DFT results

| crystal | space group | system | method | average volume per atom [A^3/atom] |
|---|---|---|---|---|
| ZrSSe | No. 156 | under biaxial strain of +3% in the (0001) plane | vdW-DF | 27.8 |
| ordered In0.25Al0.75Sb0.25As0.75 | No. 6 | - | PBEsol | 25.6 |